* beta-Si3N4 in P63/m, Mg on Si's site next to O on N's site, charge -1, on the N site with 3 Si at 1.73 Å: DFT-r2SCAN Bader charge of Si (one atom 2.2 Å from the defect's centre) 3.11 e, Bader charge of Si (one atom 2.3 Å from the defect's centre) 3.11 e, Bader charge of N (mean over 3 atoms 2.4 Å from the defect's centre) -2.29 e, Bader charge of N (one atom 2.7 Å from the defect's centre) -2.32 e, Bader charge of N (mean over 2 atoms 3.0 Å from the defect's centre) -2.31 e, Bader charge of N (mean over 2 atoms 3.1 Å from the defect's centre) -2.31 e
* amorphous-phase InGaZnO4, In atom (neighbours O at 2.09, 2.12, 2.21, 2.22, 2.24 and 2.25 Å; nearest metal Zn at 2.97 Å; 6.19 Å from the defect) at an O vacancy (charge +1; the missing O was bonded to 2 Ga and 1 Zn; nearest metals Ga at 2.3 Å, Zn at 2.7 Å, Ga at 3.2 Å, Ga at 3.3 Å and Zn at 3.5 Å): LAK on r²SCAN geometries (remark: a learned potential made the glass; this form is never the stable one in HSE06) net s spin on the atom (in its PAW sphere) 0.001 electrons, net p spin on the atom (in its PAW sphere) 0.000 electrons, net d spin on the atom (in its PAW sphere) 0.000 electrons
* Ca2ZrO4 (Ruddlesden-Popper), stress-free, space group Pbca: r²SCAN+rVV10 (remark: not checked against measurements) mean bond length of Ca 2.352 Å, shortest bond of Ca 2.244 Å, effective coordination number of Ca 5.2, largest displacement of Ca from its ideal site 0.37 Å, mean bond length of Zr 2.104 Å, shortest bond of Zr 2.084 Å
* amorphous mixed oxide of indium, gallium and zinc in the atomic proportions 1:4:1, O atom (bonded to 2 Ga and 1 Zn; 3.18 Å from the defect) at an O vacancy holding one H (charge +1; as H on metal; the missing O was bonded to 1 In and 2 Ga; nearest metals Ga at 1.9 Å, In at 2.5 Å, Ga at 2.9 Å, Ga at 2.9 Å and Ga at 3.3 Å): LAK on r²SCAN geometries (remark: such values missed their lab check; a learned potential made the glass) quadrupole coupling C_Q of ¹⁷O 5.64 MHz